First-principles data

Formula  Case  Theory  Remark  Ca 2p core-level binding energy shift relative to substitutional Ca on the Al site in charge state -1 [eV]
α-Al2O3  Ca_Al–F_O center, charge 0, atom: Ca with 5 O at 2.06 to 2.28 Å and 1 F at 2.09 Å, part of the defect  PBEsol ΔSCF on r²SCAN geometries  such values missed their lab check, which had only other elements  0.94